When a Ga atom (bonded to 4 O; 3.05 Å from the defect) at interstitial H (charge -1; as H on metal; nearest metals In at 1.8 Å, In at 2.0 Å, Ga at 3.0 Å, Ga at 3.0 Å and In at 3.1 Å) in InGaZnO4 in the amorphous state is calculated with r²SCAN (remark: such values missed their lab check; a learned potential made the glass; usually not the lowest form at this charge; includes a lasting rearrangement of the glass), the ⁷¹Ga quadrupolar coupling constant C_Q is 20.1 MHz and the quadrupole asymmetry parameter η is 0.70.